Simulation summary

| crystal | symmetry | method | remark | highest optical phonon frequency at Γ [1/cm] |
|---|---|---|---|---|
| rhombohedral magnesium carbodiimide | R-3m | DFT (PBEsol) | without LO-TO splitting | 2145 |